{"formula": "(3-dimethylaminopropyl)dimethylindium adsorbed on bare Cu(111)", "case": "intact molecule, surface coverage 1.14 nm^-2", "xc": "r2SCAN+rVV10", "remark": "partly dissociated, with a bond stretched by over 18%; at best metastable, as a reacted form is lower in r2SCAN+rVV10", "closest bonding distance of adsorbate In to surface Cu [Å]": 2.80, "closest bonding distance of adsorbate N to surface Cu [Å]": 2.20, "largest change in d(In–N) from the free to the adsorbed molecule [Å]": 3.048, "largest change in d(In–C) from the free to the adsorbed molecule [Å]": 0.052, "largest change in d(C–H) from the free to the adsorbed molecule [Å]": 0.021}